First-principles data

When an O atom (neighbours Ga at 1.97 Å (which has 5 O), In at 2.06 Å (5 O), Ga at 2.17 Å (5 O), In at 2.22 Å (6 O)) in InGaZnO4 (amorphous) (defect-free, quenched sample 8, 1 eV broadening, energy scale calibrated to ZnO's measured peak) is calculated with r2SCAN with half a core hole (remark: such values missed their lab check; a learned potential made the glass), the oxygen K-edge XAS onset (0.25 Mb cross-section threshold) is 531.99 eV, the center of gravity of the O K-edge absorption from 528 to 548 eV is 538.93 eV, the energy position of peak 1 of 2 in the O K-edge X-ray absorption near-edge structure is 534.5 eV and the photon energy of O K-edge absorption peak 2 of 2 is 542.3 eV.